First-principles data

r²SCAN gives the (001) surface of Ba4P2S (Pnma) (remark: on (001), with the saddle 0.04 eV below the gas) a r²SCAN barrier height Eb for dissociative chemisorption of gaseous H₂ of 0 eV.

the study of a molecule's splitting in DFT (r2SCAN, on a path from the gas that only a learned potential relaxed) predicts that the (101) surface plane of orthorhombic SnRu₂Te (No. 31) (remark: on the Te side of (101)) has a r²SCAN barrier height Eb for dissociative chemisorption of gaseous H₂ of 0 eV.

r²SCAN predicts that the (111) surface of NiAu7 (Fm-3m) (remark: on the NiAu3 side of (111), with the saddle 0.22 eV below the gas) has a r²SCAN barrier height Eb for dissociative chemisorption of gaseous H₂ of 0 eV.

r²SCAN gives the (011̄2) surface plane of rhombohedral Mo₃W₃Te₈ (No. 148) (remark: on (01−12), next to Mo) a r²SCAN barrier height Eb for dissociative chemisorption of gaseous H₂ of 0.28 eV, a H₂ dissociation barrier relative to the adsorbed molecule at the r2SCAN level of 0.81 eV and an ETS for H₂ dissociation in r2SCAN of 0.28 eV.

r²SCAN gives the (101̄0) surface plane of rhombohedral AlF₃ (remark: on (10−10), next to Al and F) a r²SCAN barrier height Eb for dissociative chemisorption of gaseous H₂ of 1.52 eV and an ETS for H₂ dissociation in r2SCAN of 1.52 eV.

r²SCAN gives the (101) surface of Ba3MnO5 (I4/mcm) (remark: on (101), with the saddle 0.05 eV below the gas) a r²SCAN barrier height Eb for dissociative chemisorption of gaseous H₂ of 0 eV.

r²SCAN gives the (101) surface of LiNiBi (Pnma) (remark: on (101), nearest to Ni) a r²SCAN barrier height Eb for dissociative chemisorption of gaseous H₂ of 0.08 eV.

r²SCAN gives the (0001) surface plane of trigonal Tl₄Zr₂Sc₂C₃ (No. 164) (remark: on (0001), next to Tl) a r²SCAN barrier height Eb for dissociative chemisorption of gaseous H₂ of 1.58 eV, an ETS for H₂ dissociation in r2SCAN of 1.58 eV and an energy of dissociatively adsorbed H₂ with adjacent fragments, using the r²SCAN functional of 1.03 eV.